We ran HSE06 on chalcopyrite AgGaTe₂ and found that its calculated widest DOS gap near the Fermi level E_F is 1.182 eV and its calculated E_LUMO − E_HOMO is 1.182 eV. In the lab, it shows a band gap of 1.32 eV (chalcopyrite, direct).
We ran r²SCAN on a neutral zinc self-interstitial in NiZnGa (#47) (36-atom cell) and found that its largest displacement magnitude among host-lattice atoms is 1.172 Å.